{"formula": "Cu2AuMg", "sg": "P4/mmm", "case": "neutral V_Cu, 32-atom supercell", "xc": "hybrid DFT (HSE06)", "electronic DOS in a window of about ±0.4 eV centered on the Fermi energy [states/eV per atom]": 0.248}
{"formula": "TiPtAuCu", "sg": "I-4m2", "case": "(100) surface, 11.7 Å film", "xc": "hybrid DFT (HSE06)", "remark": "doubtful: it includes the strain energy of another functional's geometry", "specific surface energy [J m⁻²]": 1.91}
{"formula": "PdIrHfSc (110)", "sg": "F-43m", "case": "11.5 Å slab", "xc": "HISS+SOC", "calculated bandgap [eV]": 0.00}
{"formula": "MnPdLaGe2", "sg": "I-4m2", "case": "neutral V_Mn, vs. pure elements, 25 atoms/cell", "xc": "DFT (PBEsol)", "E_f [eV]": 0.46}
{"formula": "Ca2CdAsSb", "sg": "Cmc21", "case": "Cu substituting for Cd, 1 in 6", "xc": "hybrid DFT (HSE06)", "calculated largest eigenvalue gap in the neighborhood of the Fermi level [eV]": 1.140, "calculated ε(lowest unoccupied) − ε(highest occupied) [eV]": 0.000}
{"formula": "LiNaCs2Te2", "sg": "P-4m2", "xc": "DFT (PBEsol)", "calculated bandgap [eV]": 2.18}
{"formula": "PtIn2", "sg": "Fm-3m", "case": "Si substituting for Pt, 25% Si", "xc": "vdW-DF3-opt1", "electronic DOS in a window of about ±0.4 eV centered on the Fermi energy [states/eV per atom]": 0.307}
{"formula": "CrAsSe", "sg": "P2_13", "xc": "hybrid DFT (HSE06)", "lattice constant a [angstrom]": 6.117}
{"formula": "Ga4YLaCa2Ge4", "sg": "C2/m", "xc": "DFT (PBEsol)", "E_f [eV per atom]": -0.63}
{"formula": "SrAgCrTe3", "sg": "P21/m", "xc": "HSEsol", "magnetic moment per atom [μ_B/atom]": 0.50}
{"formula": "NbLaBa2O6", "sg": "C2/m", "case": "Mn_Nb, 1-in-4 replacement", "xc": "DFT (r2SCAN)", "total spin moment per cell [Bohr magnetons]": 2, "highest spin magnetic moment among all atomic sites [Bohr magnetons]": 2.263}
{"formula": "V3BaO8", "sg": "P2_1/m", "case": "La_Ba, 1-in-4 replacement", "xc": "PBE0", "calculated ε(lowest unoccupied) − ε(highest occupied) [eV]": 1.215, "total spin moment per cell [Bohr magnetons]": 5, "highest spin magnetic moment among all atomic sites [Bohr magnetons]": 0.820}
{"formula": "LiCsGeF6", "sg": "C2", "xc": "DFT (r2SCAN)", "median optical transition energy [eV]": 15.16}
{"formula": "Co2Fe (110)", "sg": "C2/m", "case": "13.6 Å slab", "xc": "HSEsol", "magnetic moment per atom [μ_B/atom]": 2.33}
{"formula": "Pd2ScMg2 (10-11)", "sg": "P-3m1", "case": "12.7 Å slab", "xc": "rev-vdW-DF2", "remark": "doubtful: it includes the strain energy of another functional's geometry", "specific surface energy [J m⁻²]": 1.19}
{"formula": "SnMnMg", "sg": "P4/nmm", "xc": "PBEsol+DMFT", "largest screened d-shell local moment in the paramagnetic phase [Bohr magnetons]": 3.460, "maximum short-time (τ = 0) d-shell moment [Bohr magnetons]": 3.609}
{"formula": "Sr5Pd2In", "sg": "Fmmm", "case": "Ba substituting for Sr (3-fold site), 1 in 20", "xc": "DFT (PBEsol)", "substitution energy [eV]": 0.10}
{"formula": "Ca2SrTe3", "sg": "P-3m1", "xc": "hybrid DFT (HSE06)", "E_f [eV per atom]": -1.88}
{"formula": "Ta4Hf3C7", "sg": "C2/m", "xc": "r2SCAN+SOC", "electronic DOS in a window of about ±0.4 eV centered on the Fermi energy [states/eV per atom]": 0.228}
{"formula": "MgCaSrAsSb (110)", "sg": "Cmc2_1", "case": "8.7 Å slab", "xc": "hybrid DFT (HSE06)", "ionization energy [eV]": 3.37}
{"formula": "Zn4Y3Mg", "sg": "R-3m", "case": "In_Mg, 1-in-4 replacement", "xc": "DFT (LDA)", "electronic DOS in a window of about ±0.4 eV centered on the Fermi energy [states/eV per atom]": 0.623}
{"formula": "Ag4Cu5", "sg": "I4/mmm", "xc": "EAM (force field)", "cell volume per atom [Å³/atom]": 14.6}
{"formula": "Ir6TaZr", "sg": "P4/mmm", "case": "neutral Ir_Zr, 32-atom supercell", "xc": "DFT (PBEsol)", "electronic DOS in a window of about ±0.4 eV centered on the Fermi energy [states/eV per atom]": 0.625}
{"formula": "AuCo4Ti", "sg": "F-43m", "case": "vanadium-for-Ti substitution, 1-in-4 replacement", "xc": "DFT (PBEsol)", "remark": "doubtful: two programs disagree under PBEsol", "total spin moment per cell [Bohr magnetons]": 18.81}
{"formula": "Pb3S2Te (010)", "sg": "C2/c", "case": "13.0 Å slab", "xc": "hybrid DFT (HSE06)", "calculated bandgap [eV]": 1.46}
{"formula": "Lu2Si2O7", "sg": "C2/m", "case": "Ba substituting for Lu, 1 in 6", "xc": "hybrid DFT (HSE06)", "remark": "doubtful: it includes the strain energy of another functional's geometry", "substitution energy [eV]": 5.48}
{"formula": "Fe2LaPN", "sg": "Cmcm", "xc": "AM05", "electronic DOS in a window of about ±0.2 eV centered on the Fermi energy [states/eV per atom]": 0.662}
{"formula": "Na4AlGaF10", "sg": "C2/m", "xc": "hybrid DFT (HSE06)", "calculated bandgap [eV]": 8.09}
{"formula": "Zr3MgN4", "sg": "I4/mmm", "xc": "HISS", "calculated bandgap [eV]": 0.00}
{"formula": "β-GaS", "sg": "P63/mmc", "case": "Pb substituting for Ga, 25% Pb", "xc": "rVV10", "calculated ε(lowest unoccupied) − ε(highest occupied) [eV]": 0.000}
{"formula": "GaCuBeSe3 (010)", "sg": "Cm", "case": "5.7 Å slab", "xc": "hybrid DFT (HSE06)", "E_vac − E_CBM [eV]": 4.05}
{"formula": "Mo3WSe3Te5", "sg": "P1", "case": "S_Te (site 2 of 5), 1-in-10 replacement", "xc": "r2SCAN+rVV10", "substitution energy [eV]": -1.12}